Simulation summary

crystal; space group; case; method; remark; defect formation enthalpy ΔHf [eV]
orthorhombic Ge₃SiSn; #44; neutral Si on the Ge site (site 3 of 6), vs. pure elements, 30 atoms/cell; HSE; doubtful: it includes the strain energy of another functional's geometry; 0.1
monoclinic AlAs₃Ga₃P; #7; neutral As vacancy (next to 2 Al and 2 Ga), vs. pure elements, 32 atoms/cell; GGA-PBEsol; -; 2.3
monoclinic Zr-Cu-Ga compound ZrCu₆Ga₆; #12; neutral Ga vacancy (site 1 of 3), vs. pure elements, 26 atoms/cell; PET-OMat-S (machine-learned potential); -; 1.6
trigonal barium scandium iron oxide Ba₃ScFe₂O₉; #164; neutral Ba vacancy (site 1 of 2), vs. pure elements, 30 atoms/cell; OFR2; doubtful: it includes the strain energy of another functional's geometry; 8.5
cubic Mg-Zr-Pd-Cu compound MgZrPdCu; #216; neutral Mg on the Pd site, vs. pure elements, 32 atoms/cell; PET-OMAD-S (machine-learned potential); -; 1.8
trigonal AcHgIO₆; #149; neutral native I interstitial, vs. pure elements, 27 atoms/cell; GGA-PBEsol; -; 2.8
trigonal Ni-In-Bi compound Ni₂In₂Bi; #156; neutral native Ni interstitial, vs. pure elements, 30 atoms/cell; AM05; doubtful: it includes the strain energy of another functional's geometry; 0.5
hexagonal scandium silver telluride Sc₆AgTe₂; #189; neutral Ag on the Sc site (4-fold site), vs. pure elements, 27 atoms/cell; HSE; doubtful: it includes the strain energy of another functional's geometry; 0.6